compound; space group; case; functional; remark; result
PtAlSi; No. 216; (111) slab, sites: 2; RPA, on RPBE's structures; -; "E_ads(H) from the RPA -0.47 eV; adsorption energy of CO in the random phase approximation -0.51 eV; E_ads(H) − E_ads(CO) (RPA) 0.04 eV"
YMg₂Ni; No. 63; (010) slab, sites: 1; RPA, on RPBE's structures; -; "E_ads(H) from the RPA -0.14 eV; adsorption energy of CO in the random phase approximation -0.19 eV; E_ads(H) − E_ads(CO) (RPA) 0.04 eV"
Nb2GaSi3; C2; (130) surface, sites: 1; RPA, on RPBE's structures; -; E_ads(H) from the RPA -0.32 eV
Ca2PdAu; Fm-3m; (110) surface, sites: 2; RPA, on RPBE's structures; relaxed again to a volume 8% larger than its try's; "E_ads(H) from the RPA -0.27 eV; adsorption energy of CO in the random phase approximation -0.34 eV; E_ads(H) − E_ads(CO) (RPA) 0.08 eV"